Simulation summary

## tetragonal SnGaAgSe4 (I-4, no. 82), (121) face
r2SCAN+rVV10 results
surface formation energy: 0.6 J m-2

## BeGeP2 (I-42d)
r²SCAN results
volume per atom: 18 Å³ per atom

## tetragonal Cr2NdSi2C (P4/mmm, no. 123)
r²SCAN results
remark: 4f moments left out
net magnetic moment μ: 0.0 Bohr magnetons per atom
expt.: saturation moment per atom 0.31 μB (CeMg2Si2 type, 2 K, polycrystal average, not easy-axis value, magnetization)

## TiNiCu (I4mm), (103) surface
the study of adsorption in HSE06+D4 (starting from r2SCAN's structures) results
energy change on nitrogen adsorption using the HSE06 hybrid functional with Grimme's D4 dispersion: -2.77 eV

## Fe31Pd32Cu (I4/mmm)
r²SCAN results
largest atom-resolved magnetic moment: 3.36 μ_B
magnetization: 1.45 T
magnitude of the spin polarization at the Fermi level: 52 %
FM stabilisation energy against the most favourable competing order: 21 meV per magnetic atom

## rhombohedral MnCoO3 (R-3, no. 148), V_O (q = 0) defect
r2SCAN+U results
vacancy-induced change in total magnetic moment: 2 μ_B

## orthorhombic BiMg2O6As (Cmcm, no. 63)
r2SCAN+rVV10 results
splitting between the lowest and next conduction bands at the conduction band minimum: 1.30 eV
minimum splitting between the top two valence bands near the VBM: 0.00 eV
mh* along the lightest direction: 1.66 m_e
highest hole effective mass in any crystal direction: 14.77 m_e
splitting between the spin-up and spin-down valence band maxima: 0.00 eV
vertical energy spacing from the valence band edge to the next band below: 0.06 eV

## tetragonal Sn5Ni5Nb4 (I-4, no. 82), (110) face, no spin
r²SCAN results
surface formation energy: 1.8 J m-2

## orthorhombic TaGe (Pnma, no. 62), (001) face
r²SCAN results
vacuum work function: 4.3 eV

## tetragonal FeThAsN (P4/nmm, no. 129), Cu_i defect
r²SCAN results
interstitial copper binding energy: -2.25 eV
volume occupied by a single inserted Cu atom: 18.8 Å³
change in total magnetic moment of the cell on adding one Cu atom: 1 μ_B

## trigonal Al5Co4Si (P3m1, no. 156), (0001) face
r²SCAN results
remark: on the first side of (0001), nearest to Al
r²SCAN barrier height Eb for dissociative chemisorption of gaseous H2: 0.39 eV
ETS for H2 dissociation in r2SCAN: 0.39 eV

## hexagonal Bi2RuSc6 (P-62m, no. 189)
r2SCAN+rVV10 results
D_calc: 6.35 g/cc
E_hull (compound itself excluded from the hull): 5 meV atom⁻¹
energy of cohesion: 4.73 eV per atom
density of states at the Fermi level: 0.71 per eV per atom

## monoclinic BaP2 (P21/c, no. 14)
HSE06 results
theoretical VBM–CBM gap: 1.1 eV

## AgC6F5 (Cmcm)
r2SCAN+rVV10 results
incompressibility: 20 GPa

## trigonal Sc6O (P-31m, no. 162), (0001) face
PBEsol results
vacuum work function: 3.8 eV

## tetragonal W8Ba7NaO32 (I-4, no. 82), (101) face
r²SCAN results
remark: perhaps lowered by a distortion
surface formation energy: 0.5 J m-2

## CoNiSi4 (P4/mmm)
r²SCAN results
modulus of elasticity in shear: 89 GPa
Young's modulus (Y): 230 GPa

## monoclinic Na2P2S6 (P21/m, no. 11)
HSE06 results
theoretical min. direct gap: 3.21 eV

## monoclinic Hf3Sr2S8 (C2/m, no. 12), (42-1) face
r²SCAN results
surface formation energy: 0.5 J m-2

## monoclinic Sc8YLa7O24 (Cm, no. 8), (130) face
r²SCAN results
surface formation energy: 1.4 J m-2

## YMn2O5 (Pbam)
HSE06 results
theoretical min. direct gap: 3.07 eV
expt.: optical gap 1.21 eV

## tetragonal MgAg2GeTe4 (I-42m, no. 121), (001) face
r²SCAN results
remark: on (001), next to Ag and Te
r²SCAN barrier height Eb for dissociative chemisorption of gaseous H2: 1.704 eV
EFS(H2 dissociation, adjacent fragments, r²SCAN): 1.62 eV
ETS for H2 dissociation in r2SCAN: 1.70 eV

## stannite HgCu2GeS4
r2SCAN+rVV10 results
incompressibility: 81 GPa

## orthorhombic Th5AsSe4 (Immm, no. 71), (011) face
PBEsol results
vacuum work function: 3.2 eV